DFT results

| Crystal | Space group | Functional | Result |
|---|---|---|---|
| Ca2O6PtRh | No. 12 | r2SCAN | hole mass (along b) 1.8 m_e; hole mass (at 16° from the normal to the bc plane) 13 m_e; hole mass (at 16° from c) 22 m_e |
| C17H19ClN2Ti | No. 2 | r2SCAN+rVV10 | mean Bader basin volume (N) 18.4 Å³; mean Bader basin volume (H) 6.6 Å³; mean Bader basin volume (Ti) 8.7 Å³; mean Bader basin volume (C) 9.9 Å³; mean Bader basin volume (Cl) 32.1 Å³ |